Computed values

At the DD-PBE0 on HSE06 geometries level, the La_Hf–V_O pair in monoclinic HfO2 [P2_1/c] (charge -2, spin 1/2, on the O site with 3 Hf at a mean 2.08 Å, about C1 symmetry) shows a total spin population on the Hf atoms of 0.61 electrons, a total spin population on the La atoms of 0.03 electrons and a total spin population on the O atoms of 0.37 electrons.